ZnY₂Se₄ spinel by r2SCAN+rVV10 -> atomic volume 26.5 Å3/atom
Pb₄Al₂AgZr₈N₄ (#6) by r2SCAN -> net spin moment 0.00 Bohr magnetons per atom
Re₂B₃ (#187) by r2SCAN -> atomic volume 9.7 Å3/atom
Sc₃LiO₄ (#139) by r2SCAN -> ΔHf -3.20 eV per atom
YCeN₂ (#166) by PBEsol -> ΔHf -1.69 eV per atom
NbCsTeO₆ (#149) by r2SCAN -> density 4.52 g/cm3, energy relative to competing phases 102 meV per atom, energy of cohesion 4.92 eV per atom
Sc₆GeSe₅ (#12) by r2SCAN -> shear modulus G 51 GPa, Young's modulus E 126 GPa
V₃Sc₂Ag₃O₁₂ (#230) by r2SCAN -> net spin moment 0.00 Bohr magnetons per atom
Sn₁₂Cu₄Ni₈Zr₇Sc₅ (#8) by r2SCAN -> shear modulus G 67 GPa, Young's modulus E 168 GPa
Cd2Be3Se4S (P21), (30-4) surface by r2SCAN+rVV10 -> E_surf 0.52 J/m2
MoCr₂O₆ (#113) by r2SCAN+U -> net spin moment 0.67 Bohr magnetons per atom
Al₂NbTi (#139), (100) surface by PBEsol -> vacuum work function 4.14 eV